Simulation summary

reaction MoO2(acac)2(g) + 2 Si2H6(g) → Mo(s) + 2 CH3CCC(CH3)O(g) + 4 SiO(g) + 7 H2(g), acac: acetylacetonate
functional: r2SCAN+rVV10//rev-vdW-DF2
remark: this method missed its lab check, putting depositions too far uphill
reaction energy (electronic): 11.60 eV
Gibbs free energy of reaction at 200 °C and 1 bar partial pressure of each gas: 4.06 eV
Gibbs free energy of reaction at 300 °C and 1 bar partial pressure of each gas: 2.65 eV
Gibbs free energy of reaction at 400 °C and 1 bar partial pressure of each gas: 1.24 eV

reaction 1/2 [RhCl(PF3)2]2(g) + 1/4 N2H4(g) → Rh(s) + 2 PF3(g) + 1/4 N2(g) + HCl(g)
functional: optB88-vdW//rev-vdW-DF2
remark: this method missed its lab check, putting depositions too far uphill
reaction energy (electronic): 1.05 eV
Gibbs free energy of reaction at 200 °C and 1 bar partial pressure of each gas: -1.05 eV
Gibbs free energy of reaction at 300 °C and 1 bar partial pressure of each gas: -1.43 eV
Gibbs free energy of reaction at 400 °C and 1 bar partial pressure of each gas: -1.81 eV

reaction Ru(C2H5)Cp(CO)2(g) + 16/3 O3(g) → Ru(s) + 9 CO2(g) + 5 H2(g)
functional: optB88-vdW//rev-vdW-DF2
remark: this method missed its lab check, putting depositions too far uphill
reaction energy (electronic): -39.54 eV
Gibbs free energy of reaction at 200 °C and 1 bar partial pressure of each gas: -44.59 eV
Gibbs free energy of reaction at 300 °C and 1 bar partial pressure of each gas: -45.51 eV
Gibbs free energy of reaction at 400 °C and 1 bar partial pressure of each gas: -46.43 eV

deposition of solid Ir from IrH(PF$_{3}$)$_{4}$ vapor and 1/2 equiv of CH$_{3}$OH gas with release of 4 PF$_{3}$, 1/2 CH$_{4}$ and 1/2 H$_{2}$O as gases
functional: r2SCAN+rVV10//rev-vdW-DF2
remark: this method missed its lab check, putting depositions too far uphill
reaction energy (electronic): 2.40 eV
Gibbs free energy of reaction at 200 °C and 1 bar partial pressure of each gas: -0.43 eV
Gibbs free energy of reaction at 300 °C and 1 bar partial pressure of each gas: -0.97 eV
Gibbs free energy of reaction at 400 °C and 1 bar partial pressure of each gas: -1.50 eV

TiSi$_{2}$(s) formation via TiBr$_{4}$(g) + 4 SiH$_{2}$I$_{2}$(g) → TiSi$_{2}$(s) + 2 SiI$_{2}$(g) + 4 HBr(g) + 4 HI(g)
functional: RPBE//rev-vdW-DF2
remark: this method missed its lab check, putting depositions too far uphill
reaction energy (electronic): 8.04 eV
Gibbs free energy of reaction at 200 °C and 1 bar partial pressure of each gas: 4.62 eV
Gibbs free energy of reaction at 300 °C and 1 bar partial pressure of each gas: 3.98 eV
Gibbs free energy of reaction at 400 °C and 1 bar partial pressure of each gas: 3.35 eV

reaction 6 AlH3(N(CH3)3)(g) + Ru(CO)4(g) → RuAl6(s) + 6 N(CH3)3(g) + 4 CO(g) + 9 H2(g)
functional: RPBE//rev-vdW-DF2
remark: this method missed its lab check, putting depositions too far uphill
reaction energy (electronic): -1.43 eV
Gibbs free energy of reaction at 200 °C and 1 bar partial pressure of each gas: -8.95 eV
Gibbs free energy of reaction at 300 °C and 1 bar partial pressure of each gas: -10.39 eV
Gibbs free energy of reaction at 400 °C and 1 bar partial pressure of each gas: -11.85 eV